Simulation summary

PBE0-D3(BJ)/SMD//B3LYP-D4 gives the oxidation of the Si-Si bond in the silicon cluster model Si(SiH3)2(OH)-SiH3 by H2O2 in aqueous solution (4 additional explicit water molecules, 1 M etchant, stepwise oxidation) (remark: this method missed its lab check) a Gibbs energy barrier at 25 °C (largest rise from the reactants or any minimum reached first) of 80.7 kJ/mol and a log10 of the Eyring rate per bond in s⁻¹ (25 °C, 1 mol/L of etchant) of -1.4.
PBEsol on HSE06 geometries predicts that a complex of Si-site Hf and Si-site C in β-Si3N4 in P63/m (charge +1, spin 1/2, about C1 symmetry, nucleus: C with 3 N at 1.34 to 1.39 Å, part of the defect, 2.67 Å from the atom with the most spin) has an isotropic ¹³C hyperfine coupling a of 0.11 MHz, an axial ¹³C hyperfine coupling b (A∥ = a + 2b) of 0.71 MHz and a net spin on the atom (in its Voronoi cell) of 0.000 electrons.
DFT (r2SCAN) predicts that O_i in a-In2O3 (site where the 0 charge state forms a peroxide anion, each O coordinated to two In, at 2.12 and 2.20 Å for one O and 2.17 and 2.21 Å for the other) (remark: a learned potential made the glass; not checked against measurements, and a related check on crystals missed; a single hole may be bound too weakly; one site in one model; includes a lasting rearrangement of the glass) has a transition level below conduction band (0/-1) of 0.76 eV, a transition level below conduction band (-1/-2) of 0.77 eV, a transition level above valence band (0/-1) of 0.30 eV and a transition level above valence band (-1/-2) of 0.28 eV.
PBEsol on HSE06 geometries predicts that a Ga dangling bond (backed by two As and one O) (charge 0; spin moment 1 μB; 0.5 Å into the GaAs from the interface; nearest its centre are Ga at 0.0 Å, O at 1.9 Å and As at 2.5 Å) in a stack of Al2O3 on Ga-terminated GaAs(001) (remark: atoms' shifts narrowly missed their lab check; one small model of the interface) has an initial-state O 1s binding-energy shift caused by the defect (one atom 4.0 Å from the defect's centre) of 0.02 eV and an initial-state Ga 2p binding-energy shift caused by the defect (one atom 4.0 Å from the defect's centre) of 0.01 eV.
optB88-vdW//rev-vdW-DF2 predicts that cleavage of SiH3Cl* into SiH2Cl* + H* on a δ-Ni2Si(100) slab (cell axes b < a < c) terminated by Ni and pre-covered by 5.7 Cl per nm² (simulation cell of 1.05 nm² in the surface plane) (remark: the same calculation in rev-vdW-DF2 missed its lab check on clean surfaces' barriers; the barrier may be too high, as the path starts above the reactants' lowest state) has a reverse activation barrier from the separately adsorbed products of 0.62 eV, an energy of the transition state relative to the gas-phase reactant of -0.94 eV and an energy of the transition state less that on the clean surface, both relative to the gas of 0.71 eV.
HSEsol predicts that a complex of interstitial F and interstitial F in cubic CaF2 (most stable geometry for each charge state) (remark: not checked against measurements) has a relaxation volume (charge 0) of 15.1 Å³.
HSE06 ΔSCF on r2SCAN+rVV10 geometries gives an O atom (bonded to H, and to Si of the surface) of intact adsorbed OH on amorphous SiO2 with 4.1 Si-CH3 per nm² (coverage 0.69 per nm²) (remark: its lab check passed, but had no case like this; one small patch, and a learned potential made the glass; at best metastable, as a reacted form is lower; a bond of the surface opens) a core-level O 1s binding energy (from the vacuum level of the adsorbate-free surface, calibrated to one measured line) of 537.37 eV and a core-level O 1s binding-energy shift (relative to the substrate's own line) of 0.09 eV.
optB88-vdW//rev-vdW-DF2 gives the reaction AlI3* → AlI2* + I* on Al-terminated θ-CuAl2(001) precovered with 2.2 acac per nm² (1.83 nm² cell, acac: acetylacetonate) (remark: the same calculation in rev-vdW-DF2 missed its lab check on clean surfaces' barriers; the layer has a lower arrangement that the search missed; the surface itself rearranges; the layer rearranges into a higher form than its reference, and a lower one may exist) an energy of the transition state relative to the gas-phase reactant of -1.34 eV.
RPBE ΔSCF on r2SCAN+rVV10 geometries predicts that an O atom (bonded to C and Hf, and to Ru of the surface) of intact adsorbed Hf(MeCp)2Me(OMe) on bare Ru(0001) (coverage 0.63 per nm²) (remark: its lab check passed, but had no case like this; partly dissociated, with a bond stretched by over 18%; at best metastable, as a reacted form is lower) has a core-level O 1s binding energy (from the Fermi level, calibrated to one measured line) of 531.71 eV.
ωB97M-V/SMD//B3LYP-D4 gives the transition state in the aqueous cleavage of the Si-Si bond of SiH2(SiH3)-SiH3 (a cluster model of silicon) by HF (4 further explicit waters, etchant at 1 mol/L, direct path with no adduct; at this point: Si-F forms, Si-Si breaks and 3 H transfers) a Si-Si Wiberg bond order (bond to the leaving group) of 0.14, an intrinsic atomic orbital charge on the central Si of 0.85 e, an intrinsic atomic orbital charge on the leaving Si of -0.08 e and a Si-F Wiberg bond order (forming bond) of 0.56.
hybrid DFT (HSE06) predicts that a Si atom (bonded to 4 N at 1.69 to 1.81 Å; 1.7 Å from the defect's centre; 3.0 Å into the amorphous Si3N4 from the interface at the N face (000-1) of Al0.25Ga0.75N) at an N vacancy (charge +3; 4.0 Å into the amorphous Si3N4 from the interface at the N face (000-1) of Al0.25Ga0.75N) in a stack of Si3N4 on polar Al0.25Ga0.75N surfaces (remark: one small model of the interface) has an intrinsic-atomic-orbital (IAO) charge of Si (ground state) of 1.51 e.
r2SCAN with HSE06 band edges gives Sc-site Ce in cubic Sc2O3 (8a site, CN = 6 (O), d_avg = 2.12 Å) (remark: not checked against measurements) a highest stable charge of 1 e and a lowest stable charge of 0.00 e.
DFT-PBEsol gives Ni substituting for W at the Σ7 (321)[-111] symmetric tilt grain boundary in bcc W (boundary area 0.38 nm² per nickel atom, laterally clamped tension normal to the boundary at 0 K, bicrystal with 60 sites, least width 5.5 Å, boundary spacing 13 Å, clean bicrystal length as gauge length, tension counted positive) (remark: not fully relaxed) a normal stress (at 15% strain) of 19.0 GPa and a normal stress (at 18% strain) of 20.5 GPa.
transition-state theory on r2SCAN+rVV10 with PBEsol's prefactor predicts that an isolated Au adatom at the B-type step (triangular microfacet) on Rh(111) (remark: this method missed its lab check on barriers; the slab's magnetism may be an artefact; the prefactor is assumed, and may be tenfold off) has a rate per path of descending the step by exchange (25 °C) of 3.0 s⁻¹, a rate per path of descending the step by exchange (100 °C) of 650 s⁻¹, a rate per path of descending the step by exchange (250 °C) of 290000 s⁻¹ and a rate per path of descending the step by exchange (400 °C) of 8.6e+06 s⁻¹.
ωB97M-V//ωB97X-D3(BJ) predicts that gaseous Pt(MeCp)Me(NH2) (name: amido(methyl)(methylcyclopentadienyl)platinum) (remark: not checked against measurements) has an adiabatic electron affinity of 1.41 eV.
RPBE-D3//r2SCAN+rVV10 predicts that GeH4 adsorbed on fluorinated rutile SnO2(110), with 4.7 terminal F and 4.7 bridging F per nm² (coverage 0.78 per nm², intact) (remark: not checked against measurements; depends on the slab's thickness; at best metastable, as a reacted form is lower in r2SCAN+rVV10) has an adsorption energy (negative if bound) of -0.19 eV.
PBEsol + non-self-consistent spin-orbit coupling on rescaled r2SCAN geometries gives an unsupported nanowire of diameter 0.46 nm with its axis along [10-10], made of hexagonal Al3Ir in P63/mmc (longitudinal transport at 300 K, one 8-atom Al6Ir2 unit per period) (remark: not checked against measurements; partly reconstructed from the ideal cut; run without spin, though it may be magnetic) a ballistic conductance (Fermi level shifted by -0.2 eV) of 2.00 G₀, a ballistic conductance (Fermi level shifted by -0.1 eV) of 2.05 G₀, a ballistic conductance (Fermi level shifted by +0.1 eV) of 3.82 G₀ and a ballistic conductance (Fermi level shifted by +0.2 eV) of 3.18 G₀.
RPBE//rev-vdW-DF2 gives HCOO(ads) on Mo(110) with an initial EtCp coverage of 2.3 per nm² (simulation cell of 1.75 nm² in the surface plane) (remark: the same calculation in rev-vdW-DF2 missed its lab check on clean surfaces; the clean surface's cell may differ in width) a change in adsorption energy from the clean surface (positive if weaker) of 0.48 eV.
DFT-PBEsol gives a 6-atom magnesium nucleus on the clean GaAs(110) surface (prior to any reaction with the substrate) (remark: the same calculation in r2SCAN+rVV10 missed its lab check; the flat form isn't level) an energy of the heaped or upright form less the flat-lying form of 0.60 eV.
rev-vdW-DF2//r2SCAN+rVV10 gives the etch step *TaF3 + *F → TaF4(g) (the Ta is an adatom, and takes F from the terrace) on Ta(110) with a terrace F density of 0.8 per nm² (lateral cell area of 1.23 nm²) (remark: not checked against measurements; a higher saddle may lie on the way; its electronic state is in doubt) an activation barrier of 0.45 eV.
HISS predicts that a complex of F at an interstitial site and substitutional Pt in diamond cubic Si in Fd-3m (overall spin moment 0 μB when the defect charge is +1, 1 μB when it is 0, metastable arrangement when it is 0) (remark: it has rearranged away from the named sites; from an extrapolated curve; such barriers missed their lab check, and real ones can be far lower) has a classical capture barrier from the configuration-coordinate curves (electron capture at charge +1) of 0.25 eV.
optB86b-vdW on r2SCAN geometries gives Be on Mo's site in Mo3Al in Pm-3n (rich limits set by the pure elements or spontaneous vacancies, ignoring other compounds) (remark: not checked against measurements) a solution energy (Mo-rich, Be from bulk Be) of 1.67 eV and a solution energy (Al-rich, Be from bulk Be) of 1.36 eV.
HSE06 on r2SCAN geometries predicts that InP (F-43m) with 6.25% of the In atoms replaced by Al (1.2×10²¹ cm⁻³) (non-SOC calculation, ordered array of charge-neutral dopants, undoped r2SCAN+rVV10 cell parameters) (remark: not checked against measurements) has a dopant scattering potential for electrons (rms matrix element times cell volume, between states 1.07 Å⁻¹ apart and 0.81 eV from the band edge) of 11 eV Å³.
HSE06 on r2SCAN geometries gives an O atom (bonded to 4 In; 2.48 Å from the defect) at an O vacancy (charge 0; the missing O was bonded to 4 In; nearest metals In at 1.4 Å, In at 2.1 Å, In at 2.2 Å, In at 2.5 Å and In at 3.8 Å) in amorphous oxide with a metal composition of In:Ga:Zn = 10:1:1 (remark: such values missed their lab check; a learned potential made the glass; it may ionize in a larger cell) a quadrupole coupling C_Q of ¹⁷O of -1.98 MHz.